First-principles data

DFT (PBEsol) gives the neutral Ta vacancy (site 1 of 2) in Ta₄Nb₂C₃ in P31m, No. 157 (27-atom cell) an electronic density of states near the Fermi level (within about 0.4 eV) of 0.504 states/eV per atom.

r2SCAN meta-GGA predicts that the neutral Mo vacancy (next to 12 Fe, 1 Mo and 3 Ru) in Mo₃RuFe₈ in P3m1, No. 156 (36-atom cell) has an electronic density of states near the Fermi level (within about 0.4 eV) of 0.838 states/eV per atom, a spin polarization ratio near the Fermi energy of -11.63 %, a total magnetic moment per cell of 65.01 Bohr magnetons and a highest spin magnetic moment among all atomic sites of 2.813 Bohr magnetons.

HSE12s gives RuNi₄Al₅ in P4/mmm, No. 123 an electronic density of states near the Fermi level (within about 0.4 eV) of 0.292 states/eV per atom.

AM05 predicts that Bi substituting for Mn in MnAl in P4/mmm (25% Bi) has an electronic density of states near the Fermi level (within about 0.4 eV) of 0.677 states/eV per atom, a spin polarization ratio near the Fermi energy of -35.79 %, a total magnetic moment per cell of 7.826 Bohr magnetons and a highest spin magnetic moment among all atomic sites of 2.742 Bohr magnetons.

optB86b-vdW gives Au2Ag3 in C2/m an electronic density of states near the Fermi level (within about 0.4 eV) of 0.265 states/eV per atom.

DFT (PBEsol) predicts that neutral C in an interstitial position in Mg₂Pt₃Ga₂ in R-3m, No. 166 (28-atom cell) has an electronic density of states near the Fermi level (within about 0.4 eV) of 0.294 states/eV per atom.

r2SCAN+rVV10+SOC gives a Sn atom occupying a Cu lattice site (site 2 of 2) in famatinite Cu₃SbS₄ in I-42m, No. 121 (1 in 12) an electronic density of states near the Fermi level (within about 0.4 eV) of 0.380 states/eV per atom.

r2SCAN meta-GGA gives an Ag atom occupying a Mg lattice site in BaCa₂Mg₂Sn₂ in R-3m, No. 166 (1 in 8) an electronic density of states near the Fermi level (within about 0.4 eV) of 0.186 states/eV per atom.